DFT results

- BiLiO2 in No. 72: r2SCAN (remark: or more) largest principal value of the conduction-band effective mass tensor 50 m_0, hole effective mass in the heaviest direction 50 m_0
- MoBTe3 in No. 164: r²SCAN+D4 (remark: or more) largest principal value of the conduction-band effective mass tensor 50 m_0
- Hf2LiN3 in No. 63: r2SCAN (remark: or more) largest principal value of the conduction-band effective mass tensor 50 m_0, hole effective mass in the heaviest direction 50 m_0
- Zr2Cd5S4Cl10 in No. 164: a calculation of effective masses (r²SCAN on HSE06+D3's structure, without spin-orbit coupling) (remark: or more) largest principal value of the conduction-band effective mass tensor 50 m_0, hole effective mass in the heaviest direction 50 m_0
- FeOCl-type ZrNCl: a calculation of effective masses (r²SCAN on HSE06+D3's structure, without spin-orbit coupling) (remark: or more) largest principal value of the conduction-band effective mass tensor 50 m_0
- PbCa2I6 in No. 166: r2SCAN (remark: or more) largest principal value of the conduction-band effective mass tensor 50 m_0
- Mg4ScPS4 in Pm: r2SCAN (remark: or more) largest principal value of the conduction-band effective mass tensor 50 m_0
- Li5CdO3 in P21/m: a calculation of effective masses (r²SCAN on HSE06's structure, without spin-orbit coupling) (remark: or more) largest principal value of the conduction-band effective mass tensor 50 m_0, hole effective mass in the heaviest direction 50 m_0
- TiCa2O4 in No. 139: a calculation of effective masses (r²SCAN on HSE06's structure, without spin-orbit coupling) (remark: or more) largest principal value of the conduction-band effective mass tensor 50 m_0
- Ca2AgTa3O10 in I-4m2: r2SCAN (remark: or more) largest principal value of the conduction-band effective mass tensor 50 m_0, hole effective mass in the heaviest direction 50 m_0
- Mg2ScO2N in I4/mmm: r2SCAN (remark: or more) largest principal value of the conduction-band effective mass tensor 50 m_0
- Lu2CCl2 in R-3m: r²SCAN+rVV10 (remark: or more) largest principal value of the conduction-band effective mass tensor 50 m_0
- Sc2MgTe2Br4 in No. 12: r²SCAN+rVV10 (remark: or more) largest principal value of the conduction-band effective mass tensor 50 m_0
- AgCs2GeCl5 in No. 12: r2SCAN (remark: or more) largest principal value of the conduction-band effective mass tensor 50 m_0, hole effective mass in the heaviest direction 50 m_0
- Ca3Hg2I6 in R-3m: r2SCAN (remark: or more) largest principal value of the conduction-band effective mass tensor 50 m_0, hole effective mass in the heaviest direction 50 m_0
- SnCa2AsBr5 in No. 156: r²SCAN+rVV10 (remark: or more) largest principal value of the conduction-band effective mass tensor 50 m_0, hole effective mass in the heaviest direction 50 m_0